First-principles data

Q: What does rev-vdW-DF2 give for SiOC(CH3)(CHC(CH3)(O))* → acac* + Si* on the Mo(110) surface (acac: acetylacetonate) (remark: this method missed its lab check; the saddle has no imaginary mode on a rigid slab; the top lies below the separated reactants or products)?
A: The transition-state energy relative to the adsorbed reactant is -0.07 eV.

Q: What does rev-vdW-DF2 give for the reaction cyclo[CH(SiCl2)CHCHCHCH]* → (Cp)* + SiCl2* on Si-terminated C54-TiSi2(111) (remark: this method missed its lab check)?
A: The transition-state energy relative to the adsorbed reactant is 0.35 eV.

Task: estimate the r²SCAN+rVV10//rev-vdW-DF2 result for the reaction Mo((CH3)3CN)2(N(CH3)2)* → Mo((CH3)3CN)(N(CH3)2)* + (CH3)3CN* on Si-terminated Mo3Si(110) (remark: the same calculation in rev-vdW-DF2 missed its lab check).
Answer: transition-state energy relative to the adsorbed reactant 0.91 eV

Q: What does rev-vdW-DF2 give for the reaction NO* → N* + O* on Mo/N-terminated β-Mo2N(001) (remark: this method missed its lab check)?
A: The transition-state energy relative to the adsorbed reactant is 0.31 eV.

Q: What does rev-vdW-DF2 give for the formation of Al(CH3CH(CH2)CH3)* and Cl* from Al(CH3CH(CH2)CH3)Cl* on the CoAl(110) surface terminated by aluminum and cobalt (remark: this method missed its lab check)?
A: The transition-state energy relative to the adsorbed reactant is 0.16 eV.

Task: estimate the optB88-vdW//rev-vdW-DF2 result for the reaction Al(N(CH3)2)* → Al* + N(CH3)2* on Al/Ni-terminated NiAl(110) precovered with 6.4 O per nm² (0.94 nm² cell) (remark: the same calculation in rev-vdW-DF2 missed its lab check on clean surfaces' barriers; the surface itself rearranges; the search may have missed a lower arrangement of the layer).
Answer: transition-state energy relative to the adsorbed reactant 1.36 eV, E_a of the reverse step, with the products adsorbed apart as the reference 0.67 eV and change in transition-state energy from the clean surface, with both energies relative to the gas -0.57 eV

Q: What does RPBE//rev-vdW-DF2 give for the reaction Rh(acac)(cod)* → Rh(acac)* + cod* on Rh(211) precovered with 11.2 H per nm² (1.78 nm² cell, acac: acetylacetonate, cod: 1,5-cyclooctadiene) (remark: a lower path may have been missed; only an estimate, as no saddle converged; the reactant is unbound in this method, so this means little)?
A: The transition-state energy relative to the adsorbed reactant is 0.80 eV.

Task: estimate the RPBE//rev-vdW-DF2 result for the dissociation of adsorbed HCOOH into adsorbed CHOH and O on Ru(0001) with 1.3 preadsorbed ethylbenzene molecules per nm² (1.59 nm² cell, PhEt: ethylbenzene).
Answer: transition-state energy relative to the adsorbed reactant 0.97 eV